DFT results

| Crystal | Symmetry | Functional | Remark | Result |
|---|---|---|---|---|
| Ge1 In2 Mg1 N4 | I-42m | DFT-r2SCAN | - | bulk modulus 149 GPa |
| Al2 O7 Si2 | C2/m | DFT-r2SCAN | - | mean Bader basin volume (Al) 3.5 Å³; mean Bader basin volume (Si) 2.6 Å³; mean Bader basin volume (O) 13.6 Å³ |
| Ti6MnAs2 (titanium manganese arsenide) | P-62m | DFT-r2SCAN | metallic, and in good metals electrons carry most of the heat | bulk over shear modulus 1.71; longitudinal sound speed 6.36 km/s; transverse sound speed 3.64 km/s; mean sound speed 4.05 km/s; Debye temperature 480 K; minimum lattice thermal conductivity 1.2 W/(m K) |
| Cs3VBr7 | P4/mbm | r2SCAN+U+rVV10 | - | hole mass (in the ab plane) 5.5 m_e; hole mass (along c) 2.9 m_e |
| Hf-Ta-Co compound Hf2TaCo2 | Immm | DFT-r2SCAN | - | unscreened plasma energy of free electrons 3.86 eV; least unscreened plasma energy over polarisations 3.74 eV; lowest plasmon 18.26 eV; plasmonic quality −ε1/ε2 at 633 nm 0.07; sunlight absorbed by an opaque piece 38 %; daylight through a 10 nm film 17 % |
| RhPd | P3m1 | DFT-r2SCAN | - | plasma frequency 5.92 eV; rms Fermi velocity 3.64 ×10⁵ m/s; resistivity times mean free path 6.08 ×10⁻¹⁶ Ω m²; lowest plasma frequency 4.74 eV; highest plasma frequency 6.43 eV; resistivity times mean free path along best axis 5.20 ×10⁻¹⁶ Ω m² |
| F6 Mn4 O1 | P63mc | r2SCAN+U shifted to the HSE06 gap | - | refractive index at 589 nm (across c) 1.65; refractive index at 589 nm (along c) 1.67 |
| Y2Zr2N3 | C2/m | DFT-r2SCAN | metallic, and in good metals electrons carry most of the heat | bulk over shear modulus 1.50; longitudinal sound speed 6.97 km/s; transverse sound speed 4.15 km/s; mean sound speed 4.59 km/s; Debye temperature 548 K; minimum lattice thermal conductivity 1.4 W/(m K) |
| Np1 O5 P1 Tl1 | C2/c | r2SCAN+U | - | electrons per atom (filled shells, Np 5f) 3.7; band centre from the valence band top (filled shells, Np 5f) -1.17 eV; electrons per atom (filled shells, P 3p) 1.0; band centre from the valence band top (filled shells, P 3p) -6.21 eV; electrons per atom (filled shells, O 2p) 4.9; band centre from the valence band top (filled shells, O 2p) -3.74 eV |
| Sc-Mg-Cu compound ScMg2Cu3 | P4/mmm | DFT-r2SCAN | - | electrons per atom (filled shells, Sc 3d) 2.1; band centre from the Fermi level (filled shells, Sc 3d) -1.97 eV; electrons per atom (filled shells, Cu 3d) 9.8; band centre from the Fermi level (filled shells, Cu 3d) -3.25 eV |
| Au-Pt-In compound Au2PtIn | I-4m2 | DFT-r2SCAN | - | resistivity times mean free path along worst axis 14.5 ×10⁻¹⁶ Ω m² |
| InSnTe2 | R-3m | r2SCAN+rVV10 | - | reflectance (450 nm) 61 %; reflectance (550 nm) 68 %; reflectance (633 nm) 64 %; reflectance (650 nm) 62 % |